With r2SCAN on r2SCAN+rVV10 geometries, we obtain for a surface O atom (bonded to Hf, and to Al of the adsorbate; 0.1 Å below the adsorbate-free surface's top heavy atom) beside the adsorbed product of the step O-H* + AlMe2(OiPr) → O-AlMe(OiPr)* + CH4 on a-HfO₂ with OH coverage of 6.7 nm⁻² (coverage 0.84 × 10¹⁴ cm⁻²) (remark: one small patch, and a learned potential made the glass; the product may have lower forms) a Bader atomic charge q(O) in the electronic ground state of -1.42 e and a Bader charge of O with the core hole (hole charge included) of -0.81 e.